Calculated properties

formula, space group, case, functional, result
InAlAsSb(100) surface, Pmn2_1, 10.8 Å thick film, HSE, theoretical band gap 1.7 eV
CsLiCdO2(010) surface, P-1, 22.5 Å thick film, r²SCAN, "theoretical direct gap E_g,dir 1.801 eV"
VTlF2, -, "(11-20) film, slab thickness of about 10 Å, surface indexed in the ordered cell", GGA-PBEsol, "near-Fermi-level density of states (DOS, window half-width ≈ 0.2 eV) 0.425 states/eV per atom; near-E_F spin polarization 59.69 %; maximum local spin moment 2.333 μB"
Cd2Zn2S3Se, Amm2, "Hg substituting for Zn, 1 in 8", HSE, substitutional energy 1.3 eV